formula	space group	case	theory	computed E$_{gap}$ [eV]	measured
GaN	R3m	-	PBEsol	1.77	GaN (2H, P63mc): band gap 3.4 eV
Hg$_4$SiGe$_3$	R3m, No. 160	-	AM05+SOC	0.00	-
α-SnSe	-	sheared by +6.75% between the [010] and [100] axes	HSE06	1.03	unstrained SnSe (Pnma): band gap 0.9 eV (approximate)
SnSTe	R$\bar{3}$m, No. 166	same cell size and shape as TiSTe	HISS	0.00	-
RbLaSSe	R3m, No. 160	same cell size and shape as CsLaSSe	WC	2.31	-
ZrNb$_3$Ti$_4$Ge$_4$	Amm2, No. 38	-	HISS	0.00	-
ZrTiBSe	P$\bar{6}$m2, No. 187	same cell size and shape as ZrTiCSe	HISS	0.00	-
CuGePS	R3m	-	HSEsol	0.61	-